formula & space group & system & functional & remark & result \\
\hline
orthorhombic cesium lithium magnesium telluride (CsLiMg$_2$Te$_3$) & P222$_1$, no. 17 & Te-site Sb & the study of a defect in HSE06 (with r2SCAN+rVV10's lattice and size correction) & - & defect's donor level by HSE06, below the conduction-band bottom 2.21 eV; defect's acceptor level by HSE06, above the valence-band top 0.75 eV; defect's deepest level by HSE06, from the nearer band edge 0.75 eV \\
SrZnO2 & P3121 & O vacancy & the study of a defect in HSE06 (with r2SCAN's lattice and size correction) & - & defect's donor level by HSE06, below the conduction-band bottom 1.64 eV; distance of the anion vacancy's deepest level from a band edge, by HSE06 1.64 eV \\
hexagonal zinc beryllium telluride (Zn$_3$BeTe$_4$) & P6$_3$mc, no. 186 & H interstitial & the study of a defect in HSE06 (with r2SCAN+rVV10's lattice and size correction) & - & defect's donor level by HSE06, below the conduction-band bottom 1.75 eV; defect's acceptor level by HSE06, above the valence-band top 0.85 eV; defect's deepest level by HSE06, from the nearer band edge 0.85 eV; formation energy of interstitial H⁺ at the valence-band top, from H2 gas, by HSE06 1.42 eV \\
tetragonal strontium lead tungsten oxide (SrPbW$_2$O$_8$) & I$\bar{4}$, no. 82 & Sr-site La & the study of a defect in HSE06 (with r2SCAN+rVV10's lattice and size correction) & - & defect's donor level by HSE06, below the conduction-band bottom 0.65 eV; defect's deepest level by HSE06, from the nearer band edge 0.65 eV \\
tetragonal Ba$_2$LaZr$_3$AsO$_8$ & P4/nmm, no. 129 & H interstitial & the study of a defect in HSE06 (with r2SCAN's lattice and size correction) & - & defect's donor level by HSE06, below the conduction-band bottom 0.74 eV; defect's acceptor level by HSE06, above the valence-band top 1.16 eV; defect's deepest level by HSE06, from the nearer band edge 0.74 eV; formation energy of interstitial H⁺ at the valence-band top, from H2 gas, by HSE06 0.22 eV \\
monoclinic lanthanum gallium nitride (La$_2$GaN$_3$) & C2/c, no. 15 & La-site Cu & the study of a defect in HSE06 (with r2SCAN's lattice and size correction) & - & defect's donor level by HSE06, below the conduction-band bottom 1.76 eV; defect's acceptor level by HSE06, above the valence-band top 0.87 eV; defect's deepest level by HSE06, from the nearer band edge 0.87 eV \\
monoclinic ordered Ge$_{0.5}$Si$_{0.5}$Se$_2$ & P2$_1$, no. 4 & Se vacancy defect & the study of a defect in HSE06 (in r2SCAN+rVV10's lattice) & - & defect's donor level by HSE06, below the conduction-band bottom 2.08 eV; distance of the anion vacancy's deepest level from a band edge, by HSE06 0.49 eV \\
Se48S7 & C2 & interstitial H & the study of a defect in HSE06 (with r2SCAN+rVV10's lattice and size correction) & - & defect's donor level by HSE06, below the conduction-band bottom 1.26 eV; defect's acceptor level by HSE06, above the valence-band top 0.98 eV; defect's deepest level by HSE06, from the nearer band edge 0.75 eV; formation energy of interstitial H⁺ at the valence-band top, from H2 gas, by HSE06 0.90 eV \\
La3NdO6 & Ia-3 & O vacancy & the study of a defect in HSE06 (with r2SCAN's lattice and size correction) & 4f levels left out & defect's donor level by HSE06, below the conduction-band bottom 0.67 eV; distance of the anion vacancy's deepest level from a band edge, by HSE06 1.76 eV \\
tetragonal cesium copper magnesium telluride (CsCuMgTe$_2$) & I$\bar{4}$m2, no. 119 & Te vacancy defect & the study of a defect in HSE06 (with r2SCAN's lattice and size correction) & - & defect's donor level by HSE06, below the conduction-band bottom 2.00 eV; defect's acceptor level by HSE06, above the valence-band top 2.45 eV; distance of the anion vacancy's deepest level from a band edge, by HSE06 0.77 eV \\
orthorhombic ScSeCl & Pmmn, no. 59 & Cl vacancy defect & the study of a defect in HSE06 (with r2SCAN+rVV10's lattice and size correction) & - & defect's donor level by HSE06, below the conduction-band bottom 0.33 eV; distance of the anion vacancy's deepest level from a band edge, by HSE06 0.33 eV \\
tetragonal LiAgGaAlS$_4$ & I$\bar{4}$, no. 82 & S-site P & the study of a defect in HSE06 (with r2SCAN's lattice and size correction) & - & defect's donor level by HSE06, below the conduction-band bottom 2.76 eV; defect's acceptor level by HSE06, above the valence-band top 1.51 eV; defect's deepest level by HSE06, from the nearer band edge 1.51 eV \\
tetragonal Ag$_2$HgSiS$_4$ & I$\bar{4}$, no. 82 & S vacancy defect & the study of a defect in HSE06 (with r2SCAN+rVV10's lattice and size correction) & - & defect's donor level by HSE06, below the conduction-band bottom 1.49 eV; defect's acceptor level by HSE06, above the valence-band top 1.81 eV; distance of the anion vacancy's deepest level from a band edge, by HSE06 0.50 eV \\
orthorhombic CsWNSe$_2$ & Pbcm, no. 57 & Se vacancy defect & the study of a defect in HSE06 (with r2SCAN+rVV10's lattice and size correction) & - & defect's donor level by HSE06, below the conduction-band bottom 0.44 eV; distance of the anion vacancy's deepest level from a band edge, by HSE06 0.44 eV \\
orthorhombic ordered Ga$_{0.25}$Al$_{0.75}$Sb$_{0.75}$As$_{0.25}$ & Pmn2$_1$, no. 31 & H interstitial & the study of a defect in HSE06 (with r2SCAN+rVV10's lattice and size correction) & - & defect's donor level by HSE06, below the conduction-band bottom 0.92 eV; defect's acceptor level by HSE06, above the valence-band top 0.48 eV; defect's deepest level by HSE06, from the nearer band edge 0.48 eV; formation energy of interstitial H⁺ at the valence-band top, from H2 gas, by HSE06 1.47 eV \\
NaAgZnGeO4 & I-4 & O vacancy & the study of a defect in HSE06 (with r2SCAN's lattice and size correction) & - & defect's donor level by HSE06, below the conduction-band bottom 1.67 eV; distance of the anion vacancy's deepest level from a band edge, by HSE06 0.80 eV \\
2H-tungsten sulfide selenide & - & H interstitial & the study of a defect in HSE06 (with r2SCAN+rVV10's lattice and size correction) & - & defect's donor level by HSE06, below the conduction-band bottom 0.37 eV; defect's acceptor level by HSE06, above the valence-band top 1.36 eV; defect's deepest level by HSE06, from the nearer band edge 0.37 eV; formation energy of interstitial H⁺ at the valence-band top, from H2 gas, by HSE06 1.34 eV \\
ZnAlSiN3 & P21 & N vacancy & the study of a defect in HSE06 (with r2SCAN's lattice and size correction) & - & defect's donor level by HSE06, below the conduction-band bottom 1.43 eV; defect's acceptor level by HSE06, above the valence-band top 3.94 eV; distance of the anion vacancy's deepest level from a band edge, by HSE06 1.43 eV \\
tetragonal silver gold tantalum telluride (AgAu$_2$TaTe$_4$) & P$\bar{4}$2m, no. 111 & H interstitial & the study of a defect in HSE06 (with r2SCAN+rVV10's lattice and size correction) & - & defect's donor level by HSE06, below the conduction-band bottom 1.33 eV; defect's acceptor level by HSE06, above the valence-band top 0.33 eV; defect's deepest level by HSE06, from the nearer band edge 0.33 eV; formation energy of interstitial H⁺ at the valence-band top, from H2 gas, by HSE06 1.66 eV \\
tetragonal zinc beryllium telluride (ZnBeTe$_2$) & I$\bar{4}$2d, no. 122 & H interstitial & the study of a defect in HSE06 (with r2SCAN's lattice and size correction) & - & defect's donor level by HSE06, below the conduction-band bottom 1.76 eV; defect's acceptor level by HSE06, above the valence-band top 1.02 eV; defect's deepest level by HSE06, from the nearer band edge 1.02 eV; formation energy of interstitial H⁺ at the valence-band top, from H2 gas, by HSE06 1.27 eV \\
wadsleyite (Mg2SiO4) & Imma & N on O's site & the study of a defect in HSE06 (with r2SCAN's lattice and size correction) & - & defect's donor level by HSE06, below the conduction-band bottom 5.40 eV; defect's acceptor level by HSE06, above the valence-band top 2.87 eV; defect's deepest level by HSE06, from the nearer band edge 2.87 eV \\
tetragonal Li$_4$Cu$_2$SbAsS$_8$ & P$\bar{4}$, no. 81 & S vacancy defect & the study of a defect in HSE06 (with r2SCAN's lattice and size correction) & - & defect's donor level by HSE06, below the conduction-band bottom 2.04 eV; distance of the anion vacancy's deepest level from a band edge, by HSE06 0.40 eV \\
rhombohedral Ba$_4$TiTe$_2$O$_{12}$ & R$\bar{3}$m, no. 166 & O vacancy defect & the study of a defect in HSE06 (with r2SCAN's lattice and size correction) & - & defect's donor level by HSE06, below the conduction-band bottom 2.41 eV; distance of the anion vacancy's deepest level from a band edge, by HSE06 1.83 eV \\
In4SbAs3 & P-43m & As vacancy & a hydrogen-like model (on r2SCAN+rVV10's band mass) & a hydrogen-like estimate & defect's donor level by HSE06, below the conduction-band bottom 0.00 eV \\
NaLiTe & Pnma & Sb on Te's site & the study of a defect in HSE06 (with r2SCAN+rVV10's lattice and size correction) & - & defect's donor level by HSE06, below the conduction-band bottom 2.75 eV; defect's acceptor level by HSE06, above the valence-band top 0.99 eV; defect's deepest level by HSE06, from the nearer band edge 0.99 eV \\
Cu2ZnSiTe4 & I-4 & interstitial H & the study of a defect in HSE06 (with r2SCAN's lattice and size correction) & - & defect's donor level by HSE06, below the conduction-band bottom 0.97 eV; defect's acceptor level by HSE06, above the valence-band top 0.45 eV; defect's deepest level by HSE06, from the nearer band edge 0.45 eV; formation energy of interstitial H⁺ at the valence-band top, from H2 gas, by HSE06 1.49 eV \\
orthorhombic cadmium beryllium sulfide (CdBeS$_2$) & Pna2$_1$, no. 33 & S-site P & the study of a defect in HSE06 (with r2SCAN+rVV10's lattice and size correction) & - & defect's donor level by HSE06, below the conduction-band bottom 2.29 eV; defect's acceptor level by HSE06, above the valence-band top 1.34 eV; defect's deepest level by HSE06, from the nearer band edge 1.34 eV \\
trigonal Mg$_3$W$_4$Se$_4$S$_4$Cl$_6$ & P3, no. 143 & Cl vacancy defect & the study of a defect in HSE06 (with r2SCAN+rVV10's lattice and size correction) & - & defect's donor level by HSE06, below the conduction-band bottom 0.45 eV; defect's acceptor level by HSE06, above the valence-band top 2.06 eV; distance of the anion vacancy's deepest level from a band edge, by HSE06 0.45 eV \\
tetragonal zinc beryllium telluride (ZnBe$_3$Te$_4$) & I$\bar{4}$2m, no. 121 & H interstitial & the study of a defect in HSE06 (with r2SCAN's lattice and size correction) & - & defect's donor level by HSE06, below the conduction-band bottom 1.91 eV; defect's acceptor level by HSE06, above the valence-band top 0.83 eV; defect's deepest level by HSE06, from the nearer band edge 0.83 eV; formation energy of interstitial H⁺ at the valence-band top, from H2 gas, by HSE06 1.39 eV \\
Ca5Zn3Ge4O16 & P-1 & Co on Ca's site & the study of a defect in HSE06 (in r2SCAN's lattice) & - & defect's donor level by HSE06, below the conduction-band bottom 3.58 eV; defect's deepest level by HSE06, from the nearer band edge 1.08 eV \\
monoclinic AgPHSF & P2$_1$/c, no. 14 & Ag-site Pd & the study of a defect in HSE06 (with r2SCAN's lattice and size correction) & - & defect's donor level by HSE06, below the conduction-band bottom 2.59 eV; defect's acceptor level by HSE06, above the valence-band top 1.47 eV; defect's deepest level by HSE06, from the nearer band edge 1.47 eV \\
tetragonal ordered Mg$_{0.5}$Cd$_{0.5}$SiAs$_2$ & I$\bar{4}$, no. 82 & H interstitial & the study of a defect in HSE06 (with r2SCAN+rVV10's lattice and size correction) & - & defect's donor level by HSE06, below the conduction-band bottom 0.76 eV; defect's acceptor level by HSE06, above the valence-band top 1.11 eV; defect's deepest level by HSE06, from the nearer band edge 0.76 eV; formation energy of interstitial H⁺ at the valence-band top, from H2 gas, by HSE06 0.75 eV \\